Crystal & Symmetry & Case & Theory & Remark & Result \\
\hline
Y$_3$C$_2$ & P-3m1, #164 & - & r2SCAN+rVV10 & - & calculated band gap 0.00 eV \\
SrMg$_9$Ag$_3$ & C2/m, #12 & (110) surface & r2SCAN & - & surface energy 0.78 J/m² \\
YB$_4$ & P4/mbm, #127 & - & r2SCAN & - & net magnetic moment 0.00 μB per atom \\
Pr$_7$GaNb$_8$O$_{32}$ & C2, #5 & - & HSE06 & 4f levels left out & calculated band gap 4.90 eV \\